Simulation summary

We ran optB88-vdW//rev-vdW-DF2 on the reaction Ir(cyclo[C(CH2)CHCHCHCH])(chd)* → Ir(chd)* + cyclo[C(CH2)CHCHCHCH]* on Ir(211) (chd: 1,3-cyclohexadiene) (remark: this method puts whole depositions too far uphill; a pose with a barely broken bond is lower) and found that its reaction energy at infinite separation of the adsorbed species is -0.82 eV. When the reaction N-H* + Si2H6 → N-SiH2(SiH3)* + H2 on amorphous Si2N2O with 1.7 NH2, 3.4 OH and 3.4 NH per nm² (1.18 nm² cell) is calculated with HSE06-D3(BJ)//r²SCAN+rVV10 (remark: not checked against measurements; its edge-sharing tetrahedra may be unusually reactive; one patch of a glass that a learned potential made; the slab has a lower form), the reaction energy from the separated reactants to the adsorbed products is -0.47 eV and the reaction energy from the separated reactants to the separated products is -0.47 eV. When CH₃CHCH* → CH₂CHCH* + H* on N/Ti-terminated TiN(100) is calculated with optB88-vdW//rev-vdW-DF2 (remark: not checked against measurements), the reaction energy at infinite separation of the adsorbed species is 0.97 eV. We ran r²SCAN+rVV10 on the reaction O-H* + Mo(NtBu)2(NMe2)2 → O-Mo(NtBu)2(NMe2)* + HNMe2 (Mo(NtBu)2(NMe2)2 = bis(tert-butylimido)bis(dimethylamido)molybdenum) on hydroxylated m-ZrO₂(1̄11), bridging OH coverage 4.5 nm⁻² (lateral cell area: 1.33 nm²) (remark: not checked against measurements) and found that its reaction energy from the separated reactants to the adsorbed products is -1.60 eV, its reaction energy from the separated reactants to the separated products is -1.45 eV and its ΔE_des (gaseous product) is 0.14 eV.